Computed values

Calculations on near-interface oxygen vacancy in a-SiO₂/a-InGaZnO₄ (2.2 Å into the amorphous InGaZnO4 from interface 2, at a site bonded to 1 Ga + 2 Zn) with DFT-r2SCAN (remark: one site in one model; one charge is only metastable; the glass itself may hold the carrier; the defect moves or rebonds away from this site; not converged with the cell's size; an unsure charge correction; a lower structure may be missing; the same calculation in HSE06 missed its lab check) yield an E(+2/+1) − E_V, with E_V of amorphous InGaZnO₄ of 2.16 eV and an E(+2/0) − E_V, with E_V of amorphous InGaZnO₄ of 1.66 eV.